Calculations on SrRuIrSi2 (space group I-4m2) with DFT (r2SCAN) yield a DOS within ~0.4 eV of E$_F$ of 0.386 states/eV per atom.
With vdW-DF3-opt2, we obtain for W$_2$Si (space group Fddd, orthorhombic) a DOS within ~0.4 eV of E$_F$ of 0.505 states/eV per atom.
Calculations on V$_7$Ni$_6$ (space group R$\bar{3}$m, rhombohedral) with r2SCAN+rVV10 yield a DOS within ~0.4 eV of E$_F$ of 1.155 states/eV per atom.
Calculations on Al at the Sn position (site 1 of 2) in Ba$_2$AuSn$_3$ (space group Fmmm, orthorhombic) (substitution level 1/12) with vdW-DF2 yield a DOS within ~0.4 eV of E$_F$ of 0.437 states/eV per atom.
Calculations on a neutral vacancy on the Al sublattice in AuAl (space group P4/nmm, tetragonal) (32-site supercell) with r2SCAN+SOC yield a DOS within ~0.4 eV of E$_F$ of 0.207 states/eV per atom.
Calculations on Cd substituting for In in Mg6LaIn2 (space group P4/mmm) (1 in 8) with DFT (r2SCAN) yield a DOS within ~0.4 eV of E$_F$ of 0.379 states/eV per atom.
With hybrid DFT (HSE06), we obtain for a neutral vacancy on the O sublattice (site 1 of 4) in La$_5$Ir$_2$O$_{12}$ (space group C2/m, monoclinic) (38-site supercell) (remark: doubtful: the average over energy may be far from the value at the Fermi level itself, and can even change the other way) a DOS within ~0.4 eV of E$_F$ of 0.186 states/eV per atom.
Calculations on neutral As on the Ca site in Ca$_2$Pd$_3$AgAs$_4$ (space group P$\bar{4}$m2, tetragonal) (40-site supercell) with hybrid DFT (HSE06) yield a DOS within ~0.4 eV of E$_F$ of 0.288 states/eV per atom.
With HISS, we obtain for a neutral vacancy on the Ga sublattice in Sc$_8$AgGa$_2$ (space group C2/m, monoclinic) (33-site supercell) a DOS within ~0.4 eV of E$_F$ of 0.704 states/eV per atom.
With SCAN, we obtain for Sc$_8$P$_3$S$_4$ (space group C2/m, monoclinic) a DOS within ~0.4 eV of E$_F$ of 0.394 states/eV per atom.
Calculations on Fe2Si (space group P-3m1) with hybrid DFT (HSE06) yield a DOS within ~0.4 eV of E$_F$ of 0.393 states/eV per atom, a spin polarisation near the Fermi level of -28.77 % and a largest atomic spin magnetic moment of 3.001 μ_B.
Calculations on a neutral Cu-on-Pd antisite in CaLaPdCu (space group F-43m) (32-atom cell) with hybrid DFT (HSE06) yield a DOS within ~0.4 eV of E$_F$ of 0.532 states/eV per atom.